SiHCl2(ads) → SiHCl(ads) + Cl(ads) on the Mo(321) surface was studied in rev-vdW-DF2 (remark: not checked against measurements), where its energy change of the surface reaction, each species adsorbed on its own equals -1.05 eV.
*RhF5 → *RhF4 + *F on the Al/Rh-terminated RhAl(110) facet was studied in r2SCAN+rVV10//rev-vdW-DF2 (remark: this method puts whole depositions too far uphill), where its energy change of the surface reaction, each species adsorbed on its own equals -1.57 eV.